First-principles data

Formula & Symmetry & Case & Theory & Remark & Result & observed \\
\hline
InBiO4 & Cmmm & - & HSE06 & - & theoretical smallest direct gap 0.738 eV; hole mass (harmonic mean over directions) 1.511 m_e & - \\
Ga3AlBAs5 & Cm & (010) surface, 7.7 Å film & HSE06 & - & theoretical smallest direct gap 1.531 eV & - \\
trigonal ordered Ga$_{0.25}$Al$_{0.75}$As$_{0.25}$Sb$_{0.75}$ & P3m1 & (11$\bar{2}$0) slab, 10.7 Å slab & HSE06 & - & theoretical smallest direct gap 1.614 eV & - \\
ScBi2SbSe6 & Cm & - & HSE06+D3 & - & theoretical smallest direct gap 1.651 eV; hole mass (harmonic mean over directions) 0.677 m_e & - \\
monoclinic Al$_2$S$_2$Se & C2/m & - & r²SCAN+D4 & - & theoretical smallest direct gap 2.799 eV & - \\
orthorhombic In$_2$HfO$_5$ & Cmcm & (001) slab, 10.7 Å slab & GW (G₀W₀@PBEsol) & - & theoretical smallest direct gap 3.919 eV & - \\
RbTlS & P3m1 & (11-20) surface, 10.7 Å film & HSE06 & - & theoretical smallest direct gap 2.278 eV & - \\
imiterite (Ag$_2$HgS$_2$) & - & (010) slab, 15.7 Å slab & HSE12s & - & theoretical smallest direct gap 1.656 eV & - \\
tetragonal ordered In$_{0.8}$Al$_{0.2}$P$_{0.2}$As$_{0.8}$ & I$\bar{4}$m2 & (100) slab, 8.4 Å slab & HSE06 & - & theoretical smallest direct gap 1.686 eV & - \\
monoclinic AgH$_3$NBr & P2$_1$/m & (010) slab, 8.9 Å slab & rev-vdW-DF2 & - & theoretical smallest direct gap 2.398 eV & - \\
hexagonal Sr$_3$CoC$_3$N$_3$ & P6$_3$/m & (0001) slab, 8.0 Å slab & N12-SX & - & theoretical smallest direct gap 1.013 eV & - \\
orthorhombic GaBiO$_4$ & Cmmm & (100) slab, 9.9 Å slab & HSE06 & - & theoretical smallest direct gap 0.348 eV & - \\
monoclinic InRhBr$_6$ & C2 & - & rev-vdW-DF2 & - & theoretical smallest direct gap 1.532 eV & - \\
RbIn$_4$I$_5$ & - & film, in (100) orientation,, parent-cubic {310} orientation, thickness of about 11 Å, with replacement of the outermost indium by thallium & HSEsol & - & theoretical smallest direct gap 2.444 eV & - \\
rhombohedral In$_2$S$_2$Se & R$\bar{3}$m & freestanding sheet, N = 2 layers & HSEsol & doubtful: the cells may differ in a second way, such as a distortion that only some of them made, so their differences needn't come from the stated change & theoretical smallest direct gap 1.917 eV; hole mass (harmonic mean over directions) 0.465 m_e & - \\
Sr2Ta2O7 & C2/m & (110) surface, 5.6 Å film & r²SCAN+D3(BJ) & - & theoretical smallest direct gap 4.371 eV & bulk Sr2Ta2O7 (Cmcm): band gap = 4.6 eV (powder) \\
K2NiF4-type Ca$_2$SiO$_4$ & - & (100) slab, 5.3 Å slab & PBEsol+D3(BJ) & - & theoretical smallest direct gap 2.685 eV & - \\
rhombohedral CdAl$_4$Sb$_4$S & R3m & (11$\bar{2}$0) slab, 4.3 Å slab & HSE06 & - & theoretical smallest direct gap 2.390 eV & - \\
monoclinic LuBiO$_4$ & C2/c & (010) slab, 10.9 Å slab & HSE06 & - & theoretical smallest direct gap 2.561 eV & - \\
Tl$_2$ZrBr$_6$ & - & film, in (001) orientation,, thickness ≈ 12 Å, indices referred to the ordered cell & N12-SX & - & theoretical smallest direct gap 3.733 eV & - \\
Sr4PbSe5 & I4/m & (100) surface, 19.6 Å film & HISS+SOC & - & theoretical smallest direct gap 2.170 eV & - \\
tetragonal ordered GaAs$_{0.8}$Sb$_{0.2}$ & I$\bar{4}$ & (100) slab, 13.6 Å slab & PBEsol & - & theoretical smallest direct gap 0.851 eV & - \\
Cu2HgSiSSe3 & Cm & - & HSE06 & - & theoretical smallest direct gap 1.139 eV & - \\
Be2CdSe3 & Fdd2 & (010) surface, 17.4 Å film & PBEsol & - & theoretical smallest direct gap 2.350 eV & - \\